(001)-oriented ordered Sb2Se2.625S0.375 surface (space group P-1, no. 2), outermost layer 3 Se, subsurface S and 4 Sb, from the bulk band edges
functional: r2SCAN+rVV10
valence band maximum below the vacuum level: 5.3 eV

AgZnF3 (space group Pm-3m), (210) surface, ending in ZnF2 over AgF, from the bulk band edges
functional: DFT-HSE06
valence band maximum below the vacuum level: 8.1 eV